Computed values

HfNb3Co8Cu4 in Pm-3m, no. 221
functional: DFT-PBEsol
density: 10.12 g/cm3
average nearest-neighbor distance ⟨dNN⟩: 2.488 angstrom
a: 5.789 angstrom
mean Cu-site bond distance (CN = 8): 2.507 angstrom

Rh2TiGe in Fm-3m, no. 225
functional: DFT-r2SCAN
density: 9.522 g/cm3
average nearest-neighbor distance ⟨dNN⟩: 2.644 angstrom
a: 6.106 angstrom
mean Ti-site bond distance (CN = 8): 2.644 angstrom

ordered SrPd2As1.5Sb0.5 in P-4m2, no. 115
functional: DFT-r2SCAN
density: 7.554 g/cm3
average nearest-neighbor distance ⟨dNN⟩: 2.711 angstrom
a: 4.480 angstrom
length of lattice vector c: 10.37 angstrom
mean Sr-site bond distance (CN = 18): 3.475 angstrom

ScCu7O12 in Im-3, +3% biaxial strain in the (110) plane
functional: DFT-r2SCAN
density: 5.911 g/cm3
average nearest-neighbor distance ⟨dNN⟩: 1.913 angstrom
shortest O nearest-neighbour distance: 1.838 angstrom
first-shell O bond distance (max.): 1.993 angstrom
strain perpendicular to the (110) plane: -2.854 %

Y3Ni3Zn2N2 in R-3m, no. 166
functional: DFT-r2SCAN
density: 6.350 g/cm3
average nearest-neighbor distance ⟨dNN⟩: 2.149 angstrom
a: 6.517 angstrom
length of lattice vector c: 25.66 angstrom
mean Ni-site bond distance (CN = 2): 2.039 angstrom

CaPb4Se5 in I4/m
functional: DFT-HSE06
density: 7.268 g/cm3
average nearest-neighbor distance ⟨dNN⟩: 3.014 angstrom
a: 9.690 angstrom
length of lattice vector c: 6.149 angstrom
mean Se-site bond distance (CN = 6): 3.068 angstrom

Cu5In4 in I4/mmm, no. 139
functional: DFT-r2SCAN
density: 8.613 g/cm3
average nearest-neighbor distance ⟨dNN⟩: 2.622 angstrom
a: 8.598 angstrom
length of lattice vector c: 4.053 angstrom
mean In-site bond distance (CN = 12): 2.952 angstrom

CoNiAs in P4/nmm, no. 129
functional: DFT-r2SCAN
density: 8.750 g/cm3
average nearest-neighbor distance ⟨dNN⟩: 2.285 angstrom
a: 3.572 angstrom
length of lattice vector c: 5.729 angstrom
shortest interatomic distance involving Ni: 2.272 angstrom

Ti2Te in P6_3/mmc, no. 194
functional: DFT-r2SCAN
density: 6.126 g/cm3
average nearest-neighbor distance ⟨dNN⟩: 2.783 angstrom
a: 3.419 angstrom
length of lattice vector c: 11.96 angstrom
mean Te-site bond distance (CN = 6): 2.783 angstrom

FeNi4In5 in P4/mmm
functional: DFT-PBEsol
density: 9.555 g/cm3
average nearest-neighbor distance ⟨dNN⟩: 2.687 angstrom
a: 3.092 angstrom
length of lattice vector c: 15.72 angstrom
mean Ni-site bond distance (CN = 8): 2.684 angstrom

ScTaCo4Ga2 in P-6m2
functional: DFT-r2SCAN
density: 8.934 g/cm3
average nearest-neighbor distance ⟨dNN⟩: 2.461 angstrom
a: 4.089 angstrom
length of lattice vector c: 7.717 angstrom
mean Co-site bond distance (CN = 11): 2.615 angstrom

MoW2S4Se2 in P-3m1
functional: r²SCAN+rVV10
density: 7.319 g/cm3
average nearest-neighbor distance ⟨dNN⟩: 2.447 angstrom
a: 3.254 angstrom
length of lattice vector c: 18.55 angstrom
mean W-site bond distance (CN = 6): 2.481 angstrom

PbGe14Si in P3m1, no. 156
functional: DFT-r2SCAN
density: 5.490 g/cm3
average nearest-neighbor distance ⟨dNN⟩: 2.464 angstrom
a: 4.043 angstrom
length of lattice vector c: 26.76 angstrom
mean Pb-site bond distance (CN = 4): 2.650 angstrom

CuNi3Au3In3 in P3m1, no. 156
functional: DFT-r2SCAN
density: 11.61 g/cm3
average nearest-neighbor distance ⟨dNN⟩: 2.582 angstrom
a: 4.284 angstrom
length of lattice vector c: 10.57 angstrom
mean Cu-site bond distance (CN = 11): 2.726 angstrom

PaRu2In in Fm-3m, no. 225, ε_biax = -1.6% in the (001) plane
functional: DFT-PBEsol
density: 12.70 g/cm3
average nearest-neighbor distance ⟨dNN⟩: 2.856 angstrom
shortest Pa nearest-neighbour distance: 2.856 angstrom
first-shell Pa bond distance (max.): 2.856 angstrom
strain perpendicular to the (001) plane: 2.929 %

AsH4Br in P4/nmm, no. 129
functional: HSE06+D3
density: 3.163 g/cm3
average nearest-neighbor distance ⟨dNN⟩: 1.671 angstrom
a: 6.166 angstrom
length of lattice vector c: 4.387 angstrom
mean As-site bond distance (CN = 4): 1.498 angstrom

VMoRh10 in Imm2, no. 44
functional: DFT-PBEsol
density: 12.02 g/cm3
average nearest-neighbor distance ⟨dNN⟩: 2.640 angstrom
a: 8.095 angstrom
lattice constant b: 8.582 angstrom
length of lattice vector c: 4.675 angstrom
mean Mo-site bond distance (CN = 12): 2.684 angstrom

Ba4RuAu in C2/m, no. 12
functional: DFT-r2SCAN
density: 5.269 g/cm3
average nearest-neighbor distance ⟨dNN⟩: 3.037 angstrom
a: 14.63 angstrom
lattice constant b: 4.692 angstrom
length of lattice vector c: 7.993 angstrom
cell angle beta (conventional cell): 103.2 °

HfNF in R-3m, no. 166
functional: DFT-HSE06
remark: doubtful: two programs disagree under PBEsol
density: 10.12 g/cm3

Cd2Be3O5 in I-4m2
functional: DFT-HSE06
density: 5.564 g/cm3
average nearest-neighbor distance ⟨dNN⟩: 1.791 angstrom
a: 2.938 angstrom
length of lattice vector c: 22.95 angstrom
mean O-site bond distance (CN = 4): 1.885 angstrom

Al4Ni3Ag in P-4m2, no. 115
functional: DFT-r2SCAN
density: 6.157 g/cm3
average nearest-neighbor distance ⟨dNN⟩: 2.514 angstrom
a: 3.692 angstrom
length of lattice vector c: 7.752 angstrom
mean Al-site bond distance (CN = 12): 2.659 angstrom

LaSn2BiO6 in R-3
functional: DFT-r2SCAN
density: 6.782 g/cm3
average nearest-neighbor distance ⟨dNN⟩: 2.177 angstrom
a: 6.422 angstrom
length of lattice vector c: 14.01 angstrom
mean Bi-site bond distance (CN = 6): 2.123 angstrom

TaCo3 in P6_3/mmc, no. 194
functional: DFT-r2SCAN
density: 12.72 g/cm3
average nearest-neighbor distance ⟨dNN⟩: 2.456 angstrom
a: 5.117 angstrom
length of lattice vector c: 4.117 angstrom
shortest interatomic distance involving Co: 2.421 angstrom
experimental value: TaCo3 (α, Cu3Au type, Pm-3m): density = 12.25 g/cm³ (X-ray density, metastable phase, X-ray diffraction)

Au3PSSe3 in Cm, no. 8
functional: DFT-PBEsol
density: 8.212 g/cm3
average nearest-neighbor distance ⟨dNN⟩: 2.296 angstrom
a: 8.805 angstrom
lattice constant b: 7.908 angstrom
length of lattice vector c: 6.745 angstrom
cell angle beta (conventional cell): 129.9 °